Simulation summary

| Crystal | Space group | System | Method | Remark | Result |
|---|---|---|---|---|---|
| Ga4PBiSb2 | #111 | - | r2SCAN | - | density 5.821 g/cc; average nearest-neighbor distance 2.526 Å; lattice constant a 6.025 Å; lattice constant c 5.990 Å; average bond length from Bi to its 4 closest atoms 2.691 Å; average bond length from Sb to its 4 closest atoms 2.646 Å |
| Cu2SnBr6 | - | neutral Cu-on-Sn antisite in a sheet, 36-atom cell, from the pure elements | GAM | doubtful: it includes the strain energy of another functional's geometry | ΔE_f 2.75 eV |
| Ag2H2F5 | Immm | (100) surface, 7.1 Å film | r2SCAN | - | ionization potential 7.30 eV |
| WRh2Cu | I4/mmm | - | PBEsol | - | frequency of the lowest Γ-point optical mode (negative values denote imaginary frequencies) 139.8 cm⁻¹ |
| AuCuIn | #139 | (001) slab, 6.8-Å-thick slab | rMS-RPBEl | - | density of electronic states g(E) within roughly 0.2 eV on either side of the Fermi level 0.467 states/eV per atom |
| Y5FeTe4 | #87 | - | r2SCAN | - | lattice constant a 9.676 Å; lattice constant c 6.115 Å; density 5.863 g/cc; average nearest-neighbor distance 2.811 Å; average bond length from Fe to its 4 closest atoms 2.535 Å |
| TaMo3C2N2 | P-6m2 | (11-20) surface, 7.2 Å film | vdW-DF-cx | - | density of electronic states g(E) within roughly 0.2 eV on either side of the Fermi level 0.486 states/eV per atom |
| SrY2Te4 | #10 | neutral missing yttrium atom (site 2 of 2), 28 atoms/cell | mBEEF | doubtful: the moment doesn't fit the electron count, so bands are partly filled on this k-mesh | cell spin magnetic moment 2 μB; max. atomic spin moment m_s 0.249 μB |